| compound | symmetry | case | theory | remark | result |
|---|---|---|---|---|---|
| H interstitial in an amorphous In-Zn mixed oxide (In:Zn = 1:1 by moles of metal) | - | 162-atom supercell, sample 6, EF at the CBM, referenced to ½H2 | DD-PBE0 | a learned potential made the glass; the activation energy is too high, to judge by measurements; the highest saddle's energy is only estimated | formation plus migration energy for long-range diffusion, from the lowest-energy site, charge state +1 0.24 eV |
| orthorhombic Ba3 Hg10 In1 | Immm | r2SCAN-relaxed structure, a < b < c | r2SCAN + SOC + Boltzmann transport with a constant mean free path | not checked against measurements | transverse orbital magnetoresistance Δρ/ρ at Bλ = 100 T nm (averaged over three axes) 4.9 %; transverse orbital magnetoresistance Δρ/ρ at Bλ = 1000 T nm (averaged over three axes) 120 %; ordinary (orbital) longitudinal magnetoresistance averaged over three axes at a field–mean-free-path product of 100 T nm 2.3 %; ordinary (orbital) longitudinal magnetoresistance averaged over three axes at a field–mean-free-path product of 1000 T nm 34 % |
| reaction AlF2I(a) → AlF2(a) + I(a) on Al-terminated γ-TiAl(110) | - | - | harmonic transition-state theory on rev-vdW-DF2 | this method missed its lab check on barriers | log10 of the forward rate coefficient in s⁻¹ at 200 °C 10.2; log10 of the forward rate coefficient in s⁻¹ at 300 °C 10.7; log10 of the forward rate coefficient in s⁻¹ at 400 °C 11.0; log₁₀(k_−1/s⁻¹), reverse step, per site with θ = 1 for each reacting adsorbate, T = 300 °C 12.2; log10 of the reactive uptake coefficient per gas-surface collision at T = 300 °C 0.0 |
| 4 Ru atoms clustered on an α-cristobalite SiO2(101) surface having 4.9 single surface hydroxyls (one OH per Si) per nm² | - | minimum-energy piled-up or vertical arrangement | r2SCAN+rVV10 | - | shortest intracluster Ru–Ru distance 2.20 Å; min. distance to a surface oxygen atom 2.24 Å; Q_Bader of the cluster 0.13 e; net Hirshfeld spin moment of the cluster 0.0 μB; binding energy of the cluster to the surface, relative to the free cluster in the same frozen geometry (positive if bound) 1.98 eV |
| monoclinic ZrO2 | P21/c | bismuth incorporated on the zirconium sublattice (Bi_{Zr}), charge +1, atom: O with 1 Bi at 2.14 Å and 3 Zr at 2.21 to 2.31 Å, 2.1 Å from the defect | DFT (r2SCAN) | - | ground-state q_Bader(O) -1.25 e; change in O Bader charge relative to the perfect crystal 0.11 e |
| *SiH2OCH3 → *CH3O + *SiH2 on the Si-terminated (10-12) facet of TaSi2 | - | - | harmonic transition-state theory on RPBE//rev-vdW-DF2 | the surface itself rearranges | log10 of the forward rate coefficient in s⁻¹ at 200 °C 10.7; log10 of the forward rate coefficient in s⁻¹ at 300 °C 11.1; log10 of the forward rate coefficient in s⁻¹ at 400 °C 11.4 |
| amorphous Al2O3 with 7.2 OH per nm² | - | reaction O-[C3H9Si]* + MoO2Cl2 → O-MoO2Cl* + [C3H9Si]Cl at a full inhibitor layer of chlorotrimethylsilane (bound by SiMe3Cl + H* → SiC3H9* + HCl; 2.7 per nm²), less one molecule per cell,, 1.11 nm² cell, gas at 10 Pa | transition-state theory on ωB97M-V//r2SCAN+rVV10 | not checked against measurements; one patch of a glass that a learned potential made; the slab has a lower form; with estimated vibrations | lg(r_net / s⁻¹) per site, competing pathways excluded, T = 250 °C -4.6; lg(r_net / s⁻¹) per site, competing pathways excluded, T = 400 °C -4.0; lg(r_net / s⁻¹) per site, competing pathways excluded, T = 550 °C -3.6 |
| W_Ga-F complex near the a-Al2O3/a-InGaZnO4 interface | - | a-InGaZnO4 side of interface 1, d = 6.7 Å | DFT (r2SCAN) | one site in one model; includes a wider rearrangement of the stack; not checked against measurements | binding energy (positive if bound) relative to interstitial F 6.3 Å into the amorphous InGaZnO4, Fermi level at the VBM of amorphous InGaZnO4 -0.29 eV; binding energy (positive if bound) relative to interstitial F 6.3 Å into the amorphous InGaZnO4, Fermi level at mid-gap of amorphous InGaZnO4 0.49 eV; binding energy (positive if bound) relative to interstitial F 6.3 Å into the amorphous InGaZnO4, Fermi level at the CBM of amorphous InGaZnO4 0.49 eV |
| gas-phase reaction CH3CH2OH + Si(CH3)(OSiH3)3 → CH4 + Si(OSiH3)3(OCH2CH3) | - | second reactant: a molecular model of a methyl; surface modeled: a low-k organosilicate | ωB97M-V//ωB97X-D3(BJ) | not checked against measurements | Δ‡H at 298 K (singlet PES, referenced to separated reactants) 159.2 kJ mol⁻¹ |
| pristine (110) facet of W | - | ordered monolayer of the phosphonic acid C12H27O3P (R-PO(OH)2 → RPO3H* + ½ H2, R = dodecyl), packing density 4.04 molecules/nm², 2 per supercell | optB88-vdW on rev-vdW-DF2 geometries | this kind of calculation missed its lab check; such changes were mostly too negative; noisy by about 0.05 eV | work function change upon coating -2.84 eV |
| clean (111) surface of copper | - | reaction Hf(OtBu)4 → Hf(OtBu)3* + OtBu* (Hf(OtBu)4 = tetrakis(tert-butoxo)hafnium) at a full inhibitor layer of acetylacetone (enol) (bound by Hacac → C5H7O2* + ½ H2; 2.7 per nm²), less one molecule per cell,, 10 Pa gas pressure, 1.48 nm² cell | transition-state theory on optB88-vdW//r2SCAN+rVV10 | not checked against measurements; a product has no bond to the surface, and might desorb; an unconfirmed saddle; includes a rearrangement of the surface; the inhibitors move aside, over an unknown barrier; with estimated vibrations | lg(r_net / s⁻¹) per site, competing pathways excluded, T = 150 °C 3.2; lg(r_net / s⁻¹) per site, competing pathways excluded, T = 250 °C 1.8; lg(r_net / s⁻¹) per site, competing pathways excluded, T = 350 °C 0.7 |
| cubic Ir2 Zn11 | I-43m | - | optB88-vdW//rev-vdW-DF2 | not checked against measurements | temperature-dependent free energy of formation evaluated at 200 °C in the harmonic approximation -0.171 eV atom⁻¹; temperature-dependent free energy of formation evaluated at 300 °C in the harmonic approximation -0.168 eV atom⁻¹; temperature-dependent free energy of formation evaluated at 400 °C in the harmonic approximation -0.166 eV atom⁻¹ |